DFT results

At the r2SCAN level, an O atom (bonded to 1 In, 1 Ga and 2 Zn; 2.64 Å from the defect) at interstitial H (charge -1; as a hydroxyl; nearest metals Ga at 2.3 Å, Ga at 2.4 Å, Zn at 2.4 Å, In at 2.6 Å and Zn at 2.7 Å) in InGaZnO4 (amorphous) (remark: such values missed their lab check; a learned potential made the glass; it may ionize in a larger cell; metals trap two of the electrons, and in HSE06 such forms are almost never as stable as charge +1; includes a lasting rearrangement of the glass) shows a ¹⁷O quadrupolar coupling constant C_Q of 3.14 MHz and an EFG asymmetry parameter η of 0.70.